DFT results

We ran r2SCAN on Pb_{Ga} in Al₂GaSb₃ (P2) (site fraction 1/4) and found that its substitution energy is 1.2 eV.